Calculated properties

YZr2Rh2Pt [I4/mmm] by GGA-PBEsol -> mass per unit volume 10.06 g/cm3, mean nearest-neighbor separation 2.792 angstrom, a 4.644 angstrom, lattice constant c 20.58 angstrom, average distance from Rh to its 13 nearest neighbors 3.018 angstrom, average distance from Pt to its 13 nearest neighbors 3.055 angstrom
rubidium hexafluorobromate (RbBrF6) [R-3m] by HSE -> mass per unit volume 3.340 g/cm3, mean nearest-neighbor separation 2.010 angstrom, a 7.863 angstrom, lattice constant c 7.782 angstrom, mean distance d_avg of the 12 nearest atoms from the Rb site 3.106 angstrom
ordered GaP0.75Sb0.25 [I-42m] by r²SCAN -> mass per unit volume 4.627 g/cm3, mean nearest-neighbor separation 2.399 angstrom, a 5.622 angstrom, lattice constant c 11.21 angstrom, mean distance d_avg of the 4 nearest atoms from the Ga site 2.435 angstrom
Pt3RuSr8 [Pm-3m] by GGA-PBEsol -> mass per unit volume 6.065 g/cm3, mean nearest-neighbor separation 3.112 angstrom, a 7.242 angstrom, mean distance d_avg of the 8 nearest atoms from the Pt site 3.148 angstrom
SrRbCsSe2O8 [R3m] by HSE -> mass per unit volume 4.301 g/cm3, mean nearest-neighbor separation 1.892 angstrom, a 5.874 angstrom, lattice constant c 22.94 angstrom, average distance from Rb to its 10 nearest neighbors 3.140 angstrom, average distance from Cs to its 10 nearest neighbors 3.150 angstrom
In3MoNb2Hf6 [Cmmm] by GGA-PBEsol -> mass per unit volume 11.75 g/cm3, mean nearest-neighbor separation 2.906 angstrom, a 4.900 angstrom, lattice parameter b 14.68 angstrom, lattice constant c 6.671 angstrom, mean distance d_avg of the 8 nearest atoms from the Mo site 2.864 angstrom
ordered Ta3.5Nb0.5Pt [Amm2] by r²SCAN -> mass per unit volume 16.68 g/cm3, mean nearest-neighbor separation 2.779 angstrom, a 3.571 angstrom, lattice parameter b 4.379 angstrom, lattice constant c 22.28 angstrom, average distance from Nb to its 14 nearest neighbors 3.073 angstrom
aluminium sulfide (Al2S3) [C2/m] by r²SCAN -> mass per unit volume 2.654 g/cm3, mean nearest-neighbor separation 2.274 angstrom, a 15.34 angstrom, lattice parameter b 3.603 angstrom, lattice constant c 6.976 angstrom, lattice angle β of the conventional cell 103.0 deg; vs measured: Al2S3 (hexagonal, P63mc): density = 2.37 g/cm³
Ag2LuLaO2 [Imma] by r²SCAN -> mass per unit volume 7.991 g/cm3, mean nearest-neighbor separation 2.427 angstrom, a 5.495 angstrom, lattice parameter b 5.583 angstrom, lattice constant c 15.22 angstrom, average distance from La to its 4 nearest neighbors 2.371 angstrom
rhombohedral lanthanum gallate by HSE -> mass per unit volume 7.258 g/cm3, mean nearest-neighbor separation 2.062 angstrom, a 5.526 angstrom, lattice constant c 13.32 angstrom, average distance from Ga to its 6 nearest neighbors 1.975 angstrom; vs measured: a = 5.543, c = 13.437 Å (trigonal); LaGaO3 (perovskite, Pnma): density = 7.208 g/cm³ (from unit-cell volume)
RbBaHgAs [F-43m] by HSE -> mass per unit volume 6.044 g/cm3, mean nearest-neighbor separation 3.543 angstrom, a 8.181 angstrom, mean distance d_avg of the 8 nearest atoms from the Rb site 3.543 angstrom
ordered Hf0.5Zr0.5O2 [I-4m2] by r²SCAN -> mass per unit volume 6.511 g/cm3, mean nearest-neighbor separation 2.066 angstrom, a 4.003 angstrom, lattice constant c 10.62 angstrom, mean distance d_avg of the 6 nearest atoms from the Zr site 2.099 angstrom
BiSrLi [P4/nmm] by r²SCAN -> mass per unit volume 5.725 g/cm3, mean nearest-neighbor separation 3.101 angstrom, a 4.834 angstrom, lattice constant c 7.536 angstrom, mean distance d_avg of the 4 nearest atoms from the Bi site 2.945 angstrom
HgAgAsO4 [I-4] by HSE -> mass per unit volume 6.009 g/cm3, mean nearest-neighbor separation 1.871 angstrom, a 5.000 angstrom, mean distance d_avg of the 4 nearest atoms from the Hg site 2.236 angstrom
Cu3Ti [P4/mmm] by GGA-PBEsol -> mass per unit volume 7.953 g/cm3, mean nearest-neighbor separation 2.530 angstrom, a 2.614 angstrom, lattice constant c 7.288 angstrom, mean distance d_avg of the 12 nearest atoms from the Ti site 2.666 angstrom
ZrLiCsBr4Cl2 [C2] by r²SCAN -> mass per unit volume 3.179 g/cm3, mean nearest-neighbor separation 2.662 angstrom, a 6.745 angstrom, lattice parameter b 12.00 angstrom, lattice constant c 8.031 angstrom, lattice angle β of the conventional cell 92.90 deg